First-principles data

1. CuTe [Fm-3m]: DFT (PBEsol) ρ 8.082 g cm⁻³, average nearest-neighbor distance ⟨dNN⟩ 2.698 angstrom, cell parameter a 5.396 angstrom, mean bond length between the Te site and its 6 nearest neighbours 2.698 angstrom [observed: CuTe (orthorhombic, Pmmn): density = 7.09 g/cm³ (298 K)]
2. hexagonal TaMoS4 [P-6m2, no. 187], +1% biaxial strain in the (0001) plane: PBE+D3(BJ) cell parameter a 3.260 angstrom, c 11.96 angstrom, ρ 6.109 g cm⁻³, average nearest-neighbor distance ⟨dNN⟩ 2.442 angstrom, d_min(Ta–first shell) 2.459 angstrom, distance from tantalum to the furthest atom in its first coordination sphere 2.459 angstrom
3. trigonal W3VS5Se3 [P3m1, no. 156], +2% biaxial strain in the (0001) plane: rev-vdW-DF2 lattice strain perpendicular to the (0001) planes -0.864 %
4. monoclinic ordered Hf0.5Zr0.5Cl4 [P2, no. 3], -0.75% biaxial strain in the (001) plane: PBE+D3(BJ) (remark: doubtful) orientationally averaged effective hole mass (harmonic average) 1.991 m0
5. orthorhombic HfTa3Se5O3 [Pmm2, no. 25]: DFT (PBEsol) volume 19 Å³ per atom
6. cubic Ag3Mo [Fm-3m, no. 225]: DFT (PBE) (remark: not the ground state) magnetic moment per atom 0.2 μB per atom
7. rhombohedral YGaN2 [R-3m, no. 166], on the lattice of ScGaN2: HSE06 hybrid DFT calculated direct band gap 3.555 eV
8. Al4PAs2Sb [Pmm2], +1% uniaxial strain along [001]: MACE-MPA-0 (machine-learned potential) energy relative to the unstrained structure 0.459 meV atom⁻¹, σ_uniaxial (tensile > 0) 0.621 GPa
9. tetragonal YBaCuRuO5 [P4mm, no. 99]: SCAN near-Fermi-level density of states (DOS, window half-width ≈ 0.2 eV) 0.436 states/eV per atom, highest spin moment of any atom 0.000 μB
10. tetragonal B2NSb [P-4m2, no. 115]: r2SCAN meta-GGA ΔHf 0.7 eV per atom
11. PtPd2NiSi4 [Pm], -1% biaxial strain in the (001) plane: MACE-MPA-0 (machine-learned potential) volume 14 Å³ per atom
12. tetragonal In3P2As [I-4m2, no. 119]: r2SCAN meta-GGA cell parameter a 4.226 angstrom, c 17.90 angstrom, ρ 5.000 g cm⁻³, average nearest-neighbor distance ⟨dNN⟩ 2.577 angstrom, d_min(As–first shell) 2.624 angstrom, distance from arsenic to the furthest atom in its first coordination sphere 2.624 angstrom
13. rhombohedral RhPt [R-3m, no. 166], -3% biaxial strain in the (10-10) plane: DFT (PBEsol) lattice strain perpendicular to the (10-10) planes 3.335 %
14. cubic Ni3Ge2Si3As6 [I-43m, no. 217]: DFT (PBE) highest spin moment of any atom 0.000 μB
15. rhombohedral FeCoAl2As2 [R-3m, no. 166], +2% biaxial strain in the (11-20) plane, other dimensions held: DFT (PBE) magnetic moment per atom 0.1 μB per atom
16. GeSnS2Se2, sheet, +2.4% biaxial strain in its plane: DFT (PBEsol) average electron effective mass 0.33 m0